Within r²SCAN (on a learned potential's structures, which DFT didn't relax again where its forces were small, with any size correction from that potential's own relaxations), trigonal Ac2Ti3O9 (#164) (ion: Cu, by: interstitial, directions: 1) is found to have a migration energy Em of Cu_i along the easiest route of 4.04 eV.
AlSi2C2N (P63mc) was studied in r2SCAN, where its elastic shear modulus equals 170 GPa and its tensile modulus equals 405 GPa.
Within r²SCAN+rVV10, monoclinic Cs2Cu2TiGeO6 (#8) is found to have a magnetization M of 0.00 μB/atom.
Si (P-3m1) was studied in r2SCAN, where its magnetization M equals 0.00 μB/atom.
Within r2SCAN, rhombohedral Cs2Sn(IO3)6 (#148) is found to have a ρ of 5.05 g/cm3, an energy relative to the most stable decomposition products of -19 meV/atom and a crystal binding energy relative to isolated atoms of 3.08 eV/atom.
a monoclinic Rb2PdPt(101) slab (#11) was studied in r2SCAN, where its specific surface energy equals 0.29 J/m^2.
Within r2SCAN, a tetragonal Ca9W2O9(001) slab (#129) is found to have a work function Φ of 3.99 eV.
Within HSE06, cubic PbZn31S32 (#215) is found to have a calculated energy band gap of 2.34 eV.
Within r2SCAN, wurtsalt ZnZrN2 is found to have a magnetization M of 0.00 μB/atom.
a rhombohedral IrAsSe(01-12) slab (#148) was studied in r²SCAN+rVV10, where its specific surface energy equals 1.56 J/m^2.
monoclinic NiWTe4 (#11) was studied in r²SCAN+rVV10, where its ρ equals 8.30 g/cm3, its energy relative to the most stable decomposition products equals 56 meV/atom, its crystal binding energy relative to isolated atoms equals 4.01 eV/atom and its DOS at EF equals 0.52 per eV per atom.
Within r²SCAN+rVV10, orthorhombic Y2CdSe4 (#36) is found to have a K0 of 68 GPa.